Computed values

When Al3 As3 B1 Sb1 (space group #156) is calculated with hybrid DFT (HSE06), the DOS within ~0.2 eV of E_F is 0.032 states/eV per atom.
When CuPtO3 (space group Cmmm) is calculated with DFT (r2SCAN), the DOS within ~0.2 eV of E_F is 0.512 states/eV per atom.
We ran DFT (r2SCAN) on Rb1 Ru1 S2 (space group #15) (at 1.5 GPa) (remark: doubtful: the average over energy may be far from the value at the Fermi level itself, and can even change the other way) and found that its DOS within ~0.2 eV of E_F is 0.669 states/eV per atom.
We ran rMS-RPBEl on Fe1 Mo1 Ti6 (space group #139) (+2.25% uniaxial strain along [001]) and found that its DOS within ~0.2 eV of E_F is 1.268 states/eV per atom.
When S4 Te2 Ti3 (space group #164) is calculated with HSE06+D3(BJ), the DOS within ~0.2 eV of E_F is 0.185 states/eV per atom.
When Co4 Hf5 Mo1 (space group #123) is calculated with DFT (PBEsol), the DOS within ~0.2 eV of E_F is 0.916 states/eV per atom, the spin polarization around the Fermi energy is 1.29 % and the maximum local spin moment is 0.643 μ_B.
We ran MS-PBEl on Pd1 Pt5 (space group #12) (-2.25% uniaxial strain along [010]) and found that its DOS within ~0.2 eV of E_F is 1.703 states/eV per atom.
We ran DFT (PBEsol) on Ta3Sn (space group Pm-3n) (at 8 GPa) and found that its DOS within ~0.2 eV of E_F is 1.144 states/eV per atom.
We ran DFT (PBEsol) on BaYFe4P4 (space group P4/mmm) (at 3 GPa) and found that its DOS within ~0.2 eV of E_F is 0.641 states/eV per atom, its arithmetic mean of the Voigt and Reuss shear moduli is 93.24 GPa, its aggregate Young's modulus Y (VRH) is 227.6 GPa, its elastic stiffness coefficient c11 is 300.1 GPa, its elastic stiffness coefficient c12 is 96.06 GPa and its elastic stiffness coefficient c13 is 80.58 GPa.
We ran DFT-LDA on Ni2CoPb (space group F-43m) and found that its DOS within ~0.2 eV of E_F is 1.497 states/eV per atom, its mean carrier speed at the Fermi energy is 1.787 10⁵ m/s, its spin polarization around the Fermi energy is -38.78 % and its maximum local spin moment is 0.456 μ_B.
We ran r2SCAN+rVV10 on S2 Se2 Sn1 Ti1 (space group #12) and found that its DOS within ~0.2 eV of E_F is 0.185 states/eV per atom, its arithmetic mean of the Voigt and Reuss shear moduli is 19.76 GPa, its aggregate Young's modulus Y (VRH) is 49.80 GPa and its Poisson's ratio (Hill) is 0.260.
We ran WC on Mn2 V1 (space group #227) and found that its DOS within ~0.2 eV of E_F is 1.770 states/eV per atom.
We ran DFT (PBEsol) on Co4 Fe2 Ni3 Pt1 (space group #99) and found that its DOS within ~0.2 eV of E_F is 1.102 states/eV per atom, its spin polarization around the Fermi energy is -64.84 % and its maximum local spin moment is 2.741 μ_B.
When Bi2 Cs3 Rb3 (space group #156) (+0.8% biaxial strain in the (0001) plane) is calculated with DFT (PBEsol), the DOS within ~0.2 eV of E_F is 0.618 states/eV per atom, the strain energy is 0.444 meV per atom and the average of the two in-plane principal stresses (tension taken as positive) is 0.182 GPa.
We ran vdW-DF-cx on Ni8N (space group Fm-3m) (no spin) and found that its DOS within ~0.2 eV of E_F is 1.590 states/eV per atom.
When F4 Nb1 (space group #139) is calculated with DFT-LDA, the DOS within ~0.2 eV of E_F is 0.665 states/eV per atom, the arithmetic mean of the Voigt and Reuss shear moduli is 47.36 GPa, the aggregate Young's modulus Y (VRH) is 117.8 GPa, the elastic stiffness coefficient c11 is 391.3 GPa, the elastic stiffness coefficient c12 is 9.23 GPa and the elastic stiffness coefficient c13 is 6.25 GPa.
When Ag1 Mg5 Rh1 (space group #123) is calculated with r2SCAN+SOC, the DOS within ~0.2 eV of E_F is 0.393 states/eV per atom.
When SbAl2NAs2 (space group Imm2) is calculated with vdW-DF2, the DOS within ~0.2 eV of E_F is 0.298 states/eV per atom.
We ran DFT (r2SCAN) on C2 Ge1 Pb2 Sn1 (space group #119) and found that its DOS within ~0.2 eV of E_F is 0.412 states/eV per atom.
We ran r2SCAN+rVV10 on Al1 Ce1 Ni1 (space group #189) (on the lattice of CeNiCd) (remark: doubtful: the average over energy may be far from the value at the Fermi level itself, and can even change the other way) and found that its DOS within ~0.2 eV of E_F is 1.716 states/eV per atom.
When TaRu4Au (space group F-43m) is calculated with TM, the DOS within ~0.2 eV of E_F is 1.396 states/eV per atom.
We ran HSE12s on Co1 Ga1 Ni1 Ta1 (space group #216) (on the lattice of TaCoNiAl) and found that its DOS within ~0.2 eV of E_F is 0.329 states/eV per atom, its spin polarization around the Fermi energy is -11.05 % and its maximum local spin moment is 1.901 μ_B.
When Mo5 Pd1 Ta1 Ti1 (space group #71) is calculated with MS-B86bl, the DOS within ~0.2 eV of E_F is 0.987 states/eV per atom.
We ran DFT-LDA on Co2 Ga2 Yb1 (space group #139) (-1% biaxial strain in the (001) plane) and found that its DOS within ~0.2 eV of E_F is 0.591 states/eV per atom, its strain energy is 0.507 meV per atom and its average of the two in-plane principal stresses (tension taken as positive) is -0.398 GPa.
When Cu1 I6 Ir1 (space group #12) is calculated with DFT-LDA, the DOS within ~0.2 eV of E_F is 0.809 states/eV per atom.
When Pt1 Sn4 (space group #68) (+1% uniaxial strain along [100]) is calculated with rVV10, the DOS within ~0.2 eV of E_F is 0.321 states/eV per atom.
We ran DFT (r2SCAN) on Hf5 Pd2 (space group #139) and found that its DOS within ~0.2 eV of E_F is 1.094 states/eV per atom.
When Co2 Ir1 Nb2 Ru3 (space group #25) (at 5 GPa) is calculated with DFT-LDA, the DOS within ~0.2 eV of E_F is 0.984 states/eV per atom.
We ran AM05 on Mg2NiAg (space group Fm-3m) and found that its DOS within ~0.2 eV of E_F is 0.434 states/eV per atom and its mean carrier speed at the Fermi energy is 7.871 10⁵ m/s.
When Cu2 La3 Zn4 (space group #12) is calculated with rev-vdW-DF2, the DOS within ~0.2 eV of E_F is 0.891 states/eV per atom.
We ran BEEF-vdW on Ag5 La1 (space group #216) and found that its DOS within ~0.2 eV of E_F is 0.647 states/eV per atom.
We ran DFT (r2SCAN) on Ge2 Ta2 W1 (space group #127) (-3% biaxial strain in the (001) plane) and found that its DOS within ~0.2 eV of E_F is 0.493 states/eV per atom, its strain energy is 33.49 meV per atom and its average of the two in-plane principal stresses (tension taken as positive) is -11.11 GPa.